At the DFT-PBEsol level, the band of the torsion of OH bonded to Hf (one mode per cell) at the reacting site before the step Hf-O-H* + SiCl4 → Hf-O-SiCl3* + HCl (earlier: HfCl4 binds at O-H and loses Cl as HCl, then H2O replaces the grafted group's Cl with OH, releasing HCl (three times)) on α-cristobalite SiO2(101) surface with 4.9 single silanol groups per nm² (1.6 nm² supercell) (remark: not checked against measurements; less sure, as it couples to atoms that were held) shows an infrared band strength per cell for out-of-plane polarisation of 12 km/mol. According to LAK on r2SCAN geometries, a Zn atom (bonded to 4 O; 2.98 Å from the defect) at interstitial H (charge -1; as a hydroxyl; nearest metals Ga at 2.5 Å, Ga at 2.5 Å, Zn at 2.6 Å, Zn at 3.0 Å and In at 3.3 Å) in amorphous InGaZnO4 (remark: such values missed their lab check; a learned potential made the glass; it may ionize in a larger cell; metals trap two of the electrons, and in HSE06 such forms are almost never as stable as charge +1; includes a lasting rearrangement of the glass) has a C_Q(⁶⁷Zn) of 16.7 MHz.